Calculated properties

[LDA] triclinic Ti2Sn3Se10 (P-1), I-for-Se substitution (site 2 of 5), substituted fraction x = 1/20 (remark: doubtful: it includes the strain energy of another functional's geometry): substitution energy = -0.67 eV
[optB86b-vdW] SrNb5O8 (P4/m), Ta substituting for Nb (4-fold site), 1 in 10 (remark: doubtful: it includes the strain energy of another functional's geometry): substitution energy = -0.24 eV
[PBEsol] rhombohedral ZrMoN2 (R-3), Nb-for-Zr substitution (site 2 of 2), substituted fraction x = 1/12: substitution energy = 0.70 eV
[HSE06] monoclinic TaPd3 (P2_1/m), Cu-for-Pd substitution (site 4 of 4), substituted fraction x = 1/24 (remark: doubtful: it includes the strain energy of another functional's geometry): substitution energy = 0.93 eV
[MS0] 2H-CuAlO2 (P63/mmc), Te substituting for Cu, 1 in 8 (remark: doubtful: it includes the strain energy of another functional's geometry): substitution energy = 0.58 eV
[PBEsol] Nb, substitutional Pd, substituted fraction x = 1/32: substitution energy = -0.76 eV
[r2SCAN] trigonal ZrSiC2 (P3m1), In-for-Zr substitution, substituted fraction x = 1/9: substitution energy = 3.04 eV
[PBEsol] monoclinic In2Al2N3Sb (Pm), Si-for-N substitution (site 3 of 6), substituted fraction x = 1/12: substitution energy = 2.91 eV
[r2SCAN] orthorhombic BaFeNiP2 (Imm2), Eu-for-Ba substitution, substituted fraction x = 1/6: substitution energy = 0.15 eV
[r²SCAN+D3(BJ)-ATM] Ruddlesden-Popper Ba2SnO4, Na-for-Ba substitution, substituted fraction x = 1/10: substitution energy = 5.05 eV
[PBEsol] B20 PtAl (P2_13), Mg-for-Al substitution, substituted fraction x = 1/16: substitution energy = 0.83 eV
[PBEsol] rhombohedral PbSnO3 (R-3), Sb-for-Sn substitution, substituted fraction x = 1/8 (remark: doubtful): substitution energy = 1.85 eV
[AM05] tetragonal NbRu2RhAl2 (P4mm), Co-for-Ru substitution (14-fold site), substituted fraction x = 1/8 (remark: doubtful: it includes the strain energy of another functional's geometry): substitution energy = 0.40 eV
[r²SCAN+D3(BJ)-ATM] CaO, Sb-for-Ca substitution, substituted fraction x = 1/16: substitution energy = 7.62 eV
[PBEsol] tetragonal V2Pd3 (I4/mmm), Pt-for-Pd substitution (next to 4 Pd and 8 V), substituted fraction x = 1/15: substitution energy = -0.78 eV
[MACE-MPA-0 (machine-learned potential)] Zr4MnRh3 (P4/mmm), Hf substituting for Zr (8-fold site), 1 in 16: substitution energy = -0.27 eV
[TM] monoclinic Al6NAsSb4 (C2), Bi-for-Sb substitution (site 1 of 4), substituted fraction x = 1/16 (remark: doubtful: it includes the strain energy of another functional's geometry): substitution energy = 0.69 eV
[MACE-MPA-0 (machine-learned potential)] monoclinic V11Ru (C2/m), Hf-for-vanadium substitution (site 3 of 5), substituted fraction x = 1/22: substitution energy = 0.95 eV
[SevenNet-0 (machine-learned potential)] orthorhombic NiSi (Pmmn), In-for-Si substitution, substituted fraction x = 1/16 (remark: doubtful: it relaxed to a cell whose proportions differ from the given one's by over 8%): substitution energy = 1.42 eV
[PET-OMAD-S (machine-learned potential)] monoclinic Sn2GeSi2 (C2/m), In-for-Ge substitution, substituted fraction x = 1/6: substitution energy = 0.74 eV
[MACE-MPA-0 (machine-learned potential)] tetragonal SrCuCrAs2 (I-4m2), Zr-for-Sr substitution, substituted fraction x = 1/5: substitution energy = 2.14 eV
[r2SCAN] orthorhombic Ta2CN (Cmc2_1), B-for-N substitution, substituted fraction x = 1/8: substitution energy = 3.69 eV
[PET-OMat-S (machine-learned potential)] delafossite AgInO2, Ca-for-In substitution, substituted fraction x = 1/7: substitution energy = -1.93 eV
[r²SCAN+rVV10] wurtzite ZnS, Mo-for-Zn substitution, substituted fraction x = 1/18 (remark: doubtful: it includes the strain energy of another functional's geometry): substitution energy = 3.77 eV